## hexagonal hydrogen bromide (HBr) (#194)
rev-vdW-DF2 results
energy relative to the Cmc21 phase: 402.1 meV/atom

## cubic silicon monoselenide (SiSe) (#216)
RPA@r2SCAN results
energy relative to the Cmc21 phase: 911.0 meV/atom